We ran r²SCAN on r²SCAN+rVV10 geometries on a surface Ir atom (bonded to 9 Ir, and to C of the adsorbate; 0.2 Å above the adsorbate-free surface's top heavy atom) beside intact adsorbed CoCp(CO)2 on clean Ir(111) surface (coverage 0.98 × 10¹⁴ cm⁻²) (remark: partly dissociated, with a bond stretched by over 18%; at best metastable, as a reacted form is lower) and found that its net Bader charge of the iridium atom in the ground state is 0.03 e and its atoms-in-molecules (AIM) charge on Ir with the core vacancy present and its charge counted is -0.12 e.